First-principles data

formula; space group; case; method; remark; result; lab value
InLiO; P4/mmm; +0.5% biaxial strain in the (001) plane; LDA; -; frequency of the lowest Γ-point optical mode (negative values denote imaginary frequencies) 77.20 cm^-1; -
rutile stannic oxide; -; +3% biaxial strain in the (001) plane; PET-OMat-S (machine-learned potential); -; "E(ε) − E(0) 17.02 meV atom⁻¹; mean in-plane stress σ_∥ (positive = tensile) 6.861 GPa"; -
ordered Ta1.5Nb0.5O5; Pm; -2.4% biaxial strain in the (010) plane; SevenNet-l3i5 (machine-learned potential); -; mean atomic volume 14 Å3/atom; -
RuCo3Si4; R3; +2% biaxial strain in the (0001) plane; GGA-PBEsol; -; "density of states N(E) averaged over approximately E_F ± 0.2 eV 0.643 states/eV per atom; degree of spin polarisation around E_F -39.61 %; largest local spin magnetic moment μ_spin 0.237 μB; E(ε) − E(0) 10.90 meV atom⁻¹; mean in-plane stress σ_∥ (positive = tensile) 7.347 GPa"; -
NaCl-type lithium iodide; -; -; GW (G0W0 from PBE); -; theoretical E_g (direct) 6.295 eV; band gap 5.9 eV
Sc2Nb2CN3; R-3m; -; PET-MAD-S 1.6 (machine-learned potential); -; formation enthalpy -1.3 eV per atom; -
ordered Hf0.25Zr0.75S2; I-42m; at 1.5 GPa; GGA-PBE; -; hole effective mass (harmonic mean over directions) 0.444 m_e; -
YNbSe4; P-4m2; -; GGA-PBE; doubtful; density of states N(E) averaged over approximately E_F ± 0.2 eV 0.237 states/eV per atom; -
CdZn2S2Se; Imm2; -; Stillinger-Weber (force field); -; mean atomic volume 22 Å3/atom; -
body-centered cubic molybdenum; -; -; AM05; -; "density of states N(E) averaged over approximately E_F ± 0.2 eV 0.615 states/eV per atom; mean Fermi speed 7.942 10⁵ m/s; polycrystalline shear modulus in the Voigt-Reuss-Hill approximation 127.6 GPa; E_Hill 333.0 GPa; C11 501.4 GPa; C12 176.3 GPa"; shear modulus 122.9 GPa, Young's modulus 325 GPa (bcc, 298 K), C11 460 GPa (bcc), C12 176 GPa (bcc)
Ti3Co3Ge2Si; P-6; -; r²SCAN; -; formation enthalpy -0.6 eV per atom; -
δ1-molybdenum mononitride; -; +0.8% biaxial strain in the (0001) plane; GGA-PBEsol; -; "density of states N(E) averaged over approximately E_F ± 0.2 eV 0.536 states/eV per atom; mean Fermi speed 6.325 10⁵ m/s; E(ε) − E(0) 2.638 meV atom⁻¹; mean in-plane stress σ_∥ (positive = tensile) 5.144 GPa"; -
ordered Cs0.5Rb0.5Fe2As2; C2/m; spins ferromagnetic; GGA-PBE; -; net magnetic moment μ 0.3 μ_B/atom; -
PbGa2ZrO6; R32; -; PBE0@PBE; -; theoretical energy gap 4.0 eV; -
silicon dioxide (SiO2); I41/amd; -0.8% uniaxial strain along [100]; GGA-PBEsol; -; "E(ε) − E(0) 0.784 meV atom⁻¹; tension-positive uniaxial stress -3.552 GPa"; -
ordered Ga0.5Al0.5N; P3m1; +1.5% biaxial strain in the (0001) plane; GGA-PBEsol; -; "hole effective mass (harmonic mean over directions) 0.584 m_e; E(ε) − E(0) 6.460 meV atom⁻¹; mean in-plane stress σ_∥ (positive = tensile) 6.298 GPa"; -
Cs2HgS; Fm-3m; -; r²SCAN; -; mean atomic volume 38 Å3/atom; -
ordered Hg0.375Zn0.625Se; Pm; -; LDA; -; mean atomic volume 24 Å3/atom; -
ordered AlSb0.25P0.25As0.5; Pm; -2% biaxial strain in the (001) plane; GGA-PBEsol; -; frequency of the lowest Γ-point optical mode (negative values denote imaginary frequencies) 46.84 cm^-1; -
AgGaAsCl; I212121; -; GGA-PBE; -; frequency of the lowest Γ-point optical mode (negative values denote imaginary frequencies) 27.57 cm^-1; -
Hf2TiCN2; Imm2; -; r²SCAN; -; formation enthalpy -1.7 eV per atom; -
Ge2SnTiO6; P4mm; -; GGA-PBEsol; -; "frequency of the lowest Γ-point optical mode (negative values denote imaginary frequencies) -169.3 cm^-1; relative permittivity ε_r (electronic contribution, averaged over directions) 6.238; polarization-averaged long-wavelength refractive index 2.498; Δn (n_e − n_o) -0.093"; -
ordered TiRuAs0.5P0.5; P-6; -; LDA; -; formation enthalpy -0.9 eV per atom; -
CaZrO2I2; P4mm; at 0.5 GPa; GGA-PBEsol; -; CBM effective mass 0.75 m_e; -